Formula	Symmetry	Case	Method	Remark	Result
Al6IrSi2	P-62m, hexagonal	-	HSE	-	electronic density of states near the Fermi level (within about 0.2 eV) 0.158 states/eV per atom
Zn4Cu3Ru	P4/mmm, tetragonal	Ru(Zn)^0, 32-atom cell	HSE	-	electronic density of states near the Fermi level (within about 0.4 eV) 0.290 states/eV per atom
Al6FeGe2	P31m, trigonal	Pb(Ge), 1 in 12	r²SCAN	doubtful: the cells may differ in a second way, such as a distortion that only some of them made, so their differences needn't come from the stated change	mean distance between the dopant and its 9 nearest neighbours 2.925 Å
Co2SrSb2	I4/mmm, tetragonal	(101) surface plane, 12.0 Å film	BEEF-vdW	-	electronic density of states near the Fermi level (within about 0.2 eV) 0.935 states/eV per atom; spin polarization ratio near the Fermi energy -31.20 %; largest atomic spin magnetic moment 1.209 μB
SrCF	C2/m, monoclinic	Si(C), 1 in 8	r²SCAN	-	lattice parameter a 7.255 Å; unit-cell edge length b 4.124 Å; length of lattice vector c 7.435 Å; average distance from the impurity site to its closest neighbour 1.663 Å; relative change in volume per atom 4.151 %
NiPd4	-	(001)-oriented film, about 9 Å thick ({100} on the underlying cubic axes), with Au for the outermost Pd	SCAN+rVV10	-	net magnetization 0.3 μB per atom
NbTiK2O6	P4mm, tetragonal	-	GGA-PBEsol	-	electronic density of states near the Fermi level (within about 0.4 eV) 0.457 states/eV per atom; spin polarization ratio near the Fermi energy -21.79 %; largest atomic spin magnetic moment 0.150 μB
Rh4MnHf5	P4/mmm, tetragonal	(110) surface plane, 9.0 Å film	GGA-PBEsol	-	electronic density of states near the Fermi level (within about 0.2 eV) 0.716 states/eV per atom; spin polarization ratio near the Fermi energy -26.09 %; largest atomic spin magnetic moment 1.947 μB
SnPtTi6	Pm-3, cubic	Au(Pt), 1 in 4	PBEsol+SOC	-	electronic density of states near the Fermi level (within about 0.4 eV) 1.187 states/eV per atom
Cu2CdSnS3Se	Cm	Bi substituting for Sn, 1 in 4	OFR2	doubtful	total spin moment per cell 0.303 μB; largest atomic spin magnetic moment 0.037 μB
ScSrAs	I4/mmm, tetragonal	(100) surface plane, 6.6 Å film	r2SCAN+SOC	-	electron work function 3.0 eV
FePd3Au	C2/c	-	GGA-PBEsol	-	lowest zone-center optical phonon frequency (negative if imaginary) 50.60 cm-1
Fe2Ca2Ge2N	C2/m, monoclinic	(010) surface plane, 9.8 Å film	GGA-PBEsol	-	electronic density of states near the Fermi level (within about 0.2 eV) 0.708 states/eV per atom
SnAuMg4	R-3m, rhombohedral	Ga(Mg) (10-fold site), 1 in 16	HSE	doubtful	substitution energy 0.1 eV
ordered PdIn0.5Al0.5	P4/mmm, tetragonal	-	LDA	doubtful: it includes the strain energy of another functional's geometry	heat of formation -0.7 eV per atom
In3CuPt2La3	P-62m, hexagonal	(10-10) surface plane, 6.7 Å film	r²SCAN	-	average distance from each atom to its closest neighbor 2.860 Å; slab thickness d between the centres of the outermost atoms 5.225 Å; smallest interatomic separation 2.708 Å